Computed values

monoclinic zirconium dioxide [P2$_{1}$/c], Cl replacing O neighboring N replacing O, charge 0, on the O site with 3 Zr at 2.05 to 2.16 Å and the O site with 4 Zr at 2.15 to 2.27 Å, atom: Zr with 5 O at 2.05 to 2.21 Å, 1 N at 2.12 Å and 1 Cl at 2.44 Å, 2.1 Å from the defect
functional: HSE06 ΔSCF on r2SCAN geometries
remark: such values missed their lab check, which had only other elements
core-level Zr 3d binding-energy shift (relative to the perfect crystal): -0.47 eV

a-ZrO$_{2}$/a-SiO$_{2}$ stack, Zr atom (bonded to 7 O at 2.01 to 2.40 Å; 3.0 Å into the amorphous ZrO2 from the interface) in a stack
functional: HSE06 ΔSCF
remark: atoms' shifts narrowly missed their lab check; one small model of the interface
core-level Zr 3d binding-energy shift (relative to the mean line inside the amorphous ZrO2): -0.17 eV

orthorhombic Hf0.5Zr0.5O2(100) on amorphous SiO2, Zr atom (bonded to 1 H at 1.97 Å and 7 O at 2.03 to 2.38 Å; bonded to the added H; 1.0 Å into the orthorhombic Hf0.5Zr0.5O2 from the interface) at interstitial H (charge -1; 1.1 Å into the orthorhombic Hf0.5Zr0.5O2 from the interface) in a stack
functional: r2SCAN ΔSCF on HSE06 geometries
remark: atoms' shifts narrowly missed their lab check; one small model of the interface; the alloy is an ordered stand-in
core-level Zr 3d binding-energy shift (relative to the mean line inside the orthorhombic Hf0.5Zr0.5O2 without the defect): -0.65 eV

HfZrO4 [Pc], interstitial O next to interstitial O, polar orthorhombic phase, Hf and Zr in alternate (001) planes, charge 0, on the O site with 2 Zr at 2.04 to 2.16 Å and 1 Hf at 2.13 Å, atom: Zr with 8 O at 2.03 to 2.31 Å, 2.1 Å from the defect
functional: HSE06 ΔSCF on r2SCAN geometries
remark: such values missed their lab check, which had only other elements
core-level Zr 3d binding-energy shift (relative to the perfect crystal): -0.12 eV

film of Hf$_{0.5}$Zr$_{0.5}$O$_{2}$ on SiO$_{2}$-covered Si(001), Zr atom (bonded to 6 O at 2.01 to 2.48 Å; 4.8 Å into the amorphous Hf0.5Zr0.5O2 from the SiO2/Hf0.5Zr0.5O2 interface nearest the channel's upper face) in a stack
functional: HSE06 ΔSCF
remark: atoms' shifts narrowly missed their lab check; one small model of the interface; a final state kept from drawing electrons into an empty level
core-level Zr 3d binding-energy shift (relative to the mean line inside the amorphous Hf0.5Zr0.5O2): 0.20 eV

α-quartz silicon dioxide, F replacing O neighboring Zr replacing Si, charge +1, atom: Zr with 6 O at 1.90 to 2.83 Å, part of the defect
functional: HSE06 ΔSCF on r2SCAN geometries
remark: such values missed their lab check, which had only other elements
core-level Zr 3d binding-energy shift (relative to Zr on Si's site at charge 0): 1.62 eV

monoclinic ZrO$_{2}$(010) sandwiched between TiN(001) electrodes with an excess of 5.5 O atoms/nm², Zr atom (bonded to 8 O at 2.08 to 2.51 Å; 2.1 Å from the defect's centre; 3.1 Å into the monoclinic ZrO2(010) from the electrode's outer plane) at an O vacancy (2.0 Å into the monoclinic ZrO2(010) from the electrode's outer plane) in a stack
functional: LAK ΔSCF on r2SCAN geometries
remark: atoms' shifts narrowly missed their lab check; one small model of the interface; includes a wider rearrangement of the stack; atoms move off their sites; the defect has rebonded away from its first site; without the defect, a final state screened by an electron from the metal, up to 1 eV under the poorly screened one; a final state screened by an electron from the metal, up to 1 eV under the poorly screened one
core-level Zr 3d binding-energy shift (relative to the same atom without the defect): 0.09 eV

monoclinic HfO2 [P21/c], Zr on Hf's site next to a vacancy of O, charge 0, on the O site with 4 Hf at 2.14 to 2.25 Å, atom: Zr with 6 O at 2.05 to 2.25 Å, part of the defect
functional: PBEsol ΔSCF on r2SCAN geometries
remark: such values missed their lab check, which had only other elements
core-level Zr 3d binding-energy shift (relative to Zr on Hf's site at charge 0): -0.88 eV

a-ZrO$_{2}$/a-Al$_{2}$O$_{3}$ stack, Zr atom (bonded to 6 O at 1.99 to 2.61 Å; 2.2 Å from the defect's centre; 0.6 Å into the amorphous ZrO2 from the interface) at an O vacancy (charge +2; 0.3 Å into the amorphous Al2O3 from the interface) in a stack
functional: HSE06 ΔSCF
remark: atoms' shifts narrowly missed their lab check; one small model of the interface; includes a wider rearrangement of the stack; atoms move off their sites; the defect has rebonded away from its first site; not converged with the cell's size
core-level Zr 3d binding-energy shift (relative to the mean line inside the amorphous ZrO2 without the defect): 0.57 eV